DFT results

When ordered GeS$_{0.5}$Se$_{0.5}$ in I4$_{1}$/amd (2 GPa) is calculated with HSE03, the average volume per atom is 20.4 Å3/atom.
We ran r2SCAN+SOC on Cd$_{2}$GeSiAs$_{4}$ in I$\bar{4}$2m (remark: doubtful: it includes the strain energy of another functional's geometry) and found that its E$_{f}$ is -0.10 eV/atom.
We ran SG4 on Cs$_{3}$TeH in Pm$\bar{3}$m and found that its E$_{f}$ is -0.62 eV/atom.
When Y$_{2}$MoWO$_{8}$ (yttrium molybdenum tungsten oxide) in C2 is calculated with OFR2, the net spin moment is 0.17 μ_B/atom.
When Pd$_{4}$Au$_{4}$Ge (palladium gold germanide) in I4/mmm is calculated with HSE06, the theoretical band gap E$_{g}$ is 0.00 eV.
When ordered Hg$_{0.6}$Mg$_{0.4}$Se in R3m is calculated with r²SCAN, the theoretical direct band gap is 0.165 eV.
We ran r2SCAN+D3(BJ) on HfPt$_{2}$SSe$_{5}$ in P3m1 (cell parameters taken from TiPt$_{2}$SSe$_{5}$) and found that its mean NN distance is 2.523 Å and its ⟨d$_{NN}$⟩ (Hf site, 6-fold coordination) is 2.640 Å.
We ran WC on VPtAl$_{2}$ intermetallic in P4/mmm and found that its D(E) averaged from about 0.2 eV below to about 0.2 eV above E$_{F}$ is 0.658 states/eV per atom and its avg. Fermi velocity v$_{F}$ is 3.406 10⁵ m/s.